Simulation summary

compound & space group & method & lowest q = 0 optical phonon frequency ν$_{opt}$ (minus sign if imaginary) [1/cm] \\
\hline
LaPdSn & F-43m, no. 216 & MACE-MPA-0 (machine-learned potential) & -42.45 \\